With ωB97M-V/SMD//B3LYP-D4 with 12 explicit outer waters, we obtain for the formation of [SbCl5]²⁻ from [SbCl4(H2O)]⁻ and Cl⁻ with loss of H2O in aqueous solution (remark: this method missed its lab check; the method's mean absolute error on like measurements is 1.8 log units) a log₁₀ K_bind (25 °C) of -2.5 and a standard Gibbs free energy of reaction at 25 °C of 14.6 kJ/mol. With PBE0-D3(BJ)/SMD//B3LYP-D4 with 12 explicit outer waters, we obtain for C2H4NO2⁻ binding to [Al(H2O)6]³⁺ in water (giving [Al(C2H5NO2)(OH)(H2O)4]²⁺ + H2O) (ligand, in any protonation state: glycinate) (remark: the same calculation in ωB97M-V/SMD missed its lab check; the method's mean absolute error on like measurements is 2.2 log units) a log₁₀ K_bind (25 °C) of 6.9. With PBE0-D3(BJ)/SMD//B3LYP-D4 with 12 explicit outer waters, we obtain for the aqueous equilibrium [MnF5(H2O)]²⁻ + F⁻ ⇌ [MnF6]³⁻ + H2O (remark: the same calculation in ωB97M-V/SMD missed its lab check; the method's mean absolute error on like measurements is 2.2 log units) a log₁₀ K_bind (25 °C) of -5.0. Calculations on the aqueous equilibrium [Cu(H2O)6]²⁺ + C4H4NO2⁻ ⇌ [Cu(C4H4NO2)(H2O)4]⁺ + 2 H2O (ligand, in any protonation state: succinimidate) with LC-ωPBE-D3(BJ)/SMD//B3LYP-D4 with no outer waters (remark: the same calculation in ωB97M-V/SMD missed its lab check; the method's mean absolute error on like measurements is 8.8 log units) yield a log₁₀ K_bind (25 °C) of 16.2. Calculations on the reaction of [Co(NH3)2(H2O)4]³⁺ with NH3 in water to yield [Co(NH3)3(H2O)3]³⁺ and H2O with PBE0-D3(BJ)/SMD//B3LYP-D4 with no outer waters (remark: the same calculation in ωB97M-V/SMD missed its lab check; the method's mean absolute error on like measurements is 8.8 log units; a species may have a lower form) yield a log₁₀ K_bind (25 °C) of 12.7. With ωB97M-V/SMD//B3LYP-D4 with 12 explicit outer waters, we obtain for the reaction [Pt(H2O)4]²⁺ + C2H3O2⁻ ⇌ [Pt(C2H3O2)(H2O)3]⁺ + H2O in aqueous solution (ligand, in any protonation state: acetate) (remark: this method missed its lab check; the method's mean absolute error on like measurements is 1.8 log units) a log₁₀ K_bind (25 °C) of 4.2 and a standard Gibbs free energy of reaction at 25 °C of -24.0 kJ/mol. With PBE0-D3(BJ)/SMD//B3LYP-D4 with 12 explicit outer waters, we obtain for the reaction [Ni(H2O)6]²⁺ + C7H5O2⁻ ⇌ [Ni(C7H5O2)(H2O)5]⁺ + H2O in aqueous solution (ligand, in any protonation state: benzoate) (remark: the same calculation in ωB97M-V/SMD missed its lab check; the method's mean absolute error on like measurements is 2.2 log units) a log₁₀ K_bind (25 °C) of 4.7. With ωB97M-V/C-PCM//B3LYP-D4 with no outer waters, we obtain for the aqueous equilibrium [Mg(H2O)6]²⁺ + C2H6O7P2²⁻ ⇌ [Mg(C2H6O7P2)(H2O)4] + 2 H2O (ligand, in any protonation state: 1-hydroxyethane-1,1-diphosphonate) (remark: the same calculation in ωB97M-V/SMD missed its lab check) a log₁₀ K_bind (25 °C) of 19.0. With LC-ωPBE-D3(BJ)/SMD//B3LYP-D4 with no outer waters, we obtain for the aqueous equilibrium [SbCl3(H2O)] + Cl⁻ ⇌ [SbCl4(H2O)]⁻ (remark: the same calculation in ωB97M-V/SMD missed its lab check; the method's mean absolute error on like measurements is 8.8 log units) a log₁₀ K_bind (25 °C) of 3.5. With PBE0-D3(BJ)/SMD//B3LYP-D4 with no outer waters, we obtain for the reaction [Al(H2O)6]³⁺ + C5H7NO4²⁻ ⇌ [Al(C5H8NO4)(OH)(H2O)4]⁺ + H2O in aqueous solution (ligand, in any protonation state: L-glutamate) (remark: the same calculation in ωB97M-V/SMD missed its lab check; the method's mean absolute error on like measurements is 8.8 log units) a log₁₀ K_bind (25 °C) of 28.9. Calculations on the formation of [Pb(HO2)(H2O)4]⁺ from [Pb(H2O)6]²⁺ and HO2⁻ with release of 2 H2O in aqueous solution (ligand, in any protonation state: peroxide) with LC-ωPBE-D3(BJ)/SMD//B3LYP-D4 with no outer waters (remark: the same calculation in ωB97M-V/SMD missed its lab check; the method's mean absolute error on like measurements is 8.8 log units) yield a log₁₀ K_bind (25 °C) of 11.9. With PBE0-D3(BJ)/SMD//B3LYP-D4 with 12 explicit outer waters, we obtain for the aqueous-phase reaction [Cd(H2O)7]²⁺ + C6H5N3 → [Cd(C6H5N3)(H2O)5]²⁺ + 2 H2O (ligand, in any protonation state: benzotriazole) (remark: the same calculation in ωB97M-V/SMD missed its lab check; the method's mean absolute error on like measurements is 2.2 log units) a log₁₀ K_bind (25 °C) of 4.0.